DFT results

Within r2SCAN+rVV10, the reaction N-[C6H12BO2]* + MoCl5 → N-MoCl4* + [C6H12BO2]Cl at a full inhibitor layer of pinacolborane (bound by HBpin + H* → BC6H12O2* + H2; 1.7 per nm²) on amorphous Si3N4 with 4.3×10¹⁴ cm⁻² NH2 and 4.3×10¹⁴ cm⁻² NH (simulation cell cross-section 1.16 nm²) (remark: one patch of a glass that a learned potential made; the slab has a lower form) is found to have a transition-state B–Cl distance (reacting atoms) of 1.87 Å, a transition-state Mo–N distance (reacting atoms) of 2.05 Å, a transition-state B–N distance (reacting atoms) of 1.95 Å and a transition-state Mo–Cl distance (reacting atoms) of 4.09 Å.